Calculated properties

Crystal, Space group, Functional, Result, experimental value
NaAlMo2O8, P-3m1, HSE, theoretical E_g (direct) 5.42 eV; bandgap calculated with spin–orbit coupling (SOC) 5.34 eV, "NaAlMo2O8 (monoclinic, C2/c): optical gap = 4.5 eV (ceramic, diffuse reflectance)"
tetragonal Au1 Sb4 Sn5, I4/mmm, r2SCAN+rVV10, average volume per atom 27 Å3/atom, -
NaLi2AsO4, Pmn21, HSE, theoretical band gap 6.2 eV, -
tetragonal Mn1 Ni5 Si1, P4/mmm, r²SCAN, reflectance trough wavelength 670 nm; minimum reflectance of the dip 57 %, -
monoclinic Bi1 Ge1 Mn1 O5, C2/c, HSE, largest sphere-integrated Mn moment magnitude 3.32 μB, -
trigonal Cd1 Cl6 Rb1 Y1, P-31c, r2SCAN+rVV10, average QTAIM atomic volume of Rb 29.1 Å^3; average QTAIM atomic volume of Y 14.0 Å^3; average QTAIM atomic volume of Cd 15.9 Å^3; average QTAIM atomic volume of Cl 35.0 Å^3, -
orthorhombic Co1 Ta1 V1, Amm2, r²SCAN, average QTAIM atomic volume of Ta 15.9 Å^3; average QTAIM atomic volume of V 11.4 Å^3; average QTAIM atomic volume of Co 13.8 Å^3, -
NbCuGaAl, Pmmm, r²SCAN, gallium 4p occupation number per atom 2.3; band center ε_4p − E_F of occupied Ga states -3.90 eV; aluminum 3p occupation number per atom 2.1; band center ε_3p − E_F of occupied Al states -4.04 eV, -